DFT results

Within PW91, Nb5TaN6 (space group P-62m, No. 189) is found to have a density of states within about 0.4 eV of the Fermi level of 0.198 states/eV per atom.
FeRuTaSc (space group P4mm, No. 99) was studied in PBEsol, where its density of states within about 0.4 eV of the Fermi level equals 0.434 states/eV per atom.
An atomically thin sheet of Zn2PBr (parallel bilayer, Br-on-Br stacking) was studied in HSE06 (remark: doubtful), where its ionization energy equals 4.8 eV.
Within PBEsol, PtAg (space group P4/mmm, No. 123) ((1+1) SL) is found to have a volume of 16 Å³/atom.
A sheet of InSe (two layers, turned 180°, Se over In) was studied in PBE+D3(BJ), where its ionization energy equals 5.7 eV.
Sn2Cu2CeLa (space group P-3m1, No. 164) ((1+1) SL) was studied in PBE, where its net magnetic moment equals 0.1 μB/atom.
Within PET-OMat-S (machine-learned potential), rutile TiO2 is found to have a bulk modulus of 210 GPa. As measured, it has a bulk modulus of 210 GPa (rutile).
Within PBE, Cd2ZnMgSe4 (space group Pc, No. 7) ((2+2) SL) is found to have a mean distance from Mg to its 4 nearest neighbours of 2.623 Å and a mean distance from Zn to its 4 nearest neighbours of 2.517 Å.
Within PBE, Ni2PtCo (space group P2/m, No. 10) is found to have a net magnetic moment of 0.9 μB/atom.
An atomically thin sheet of GaInS2 (parallel-stacked bilayer, S on top of Ga) was studied in PET-OMat-S+D3(BJ) (machine-learned potential), where its binding energy of the two layers equals 0.284 J/m².
An atomically thin sheet of CoO2 (2L, θ = 180°, O atop O) was studied in LDA+U, where its electron affinity equals 7.7 eV.
Within PBEsol, Co2NiMnY2 (space group Pmna, No. 53) ((2+2) SL) is found to have a mean distance from Ni to its 6 nearest neighbours of 2.503 Å.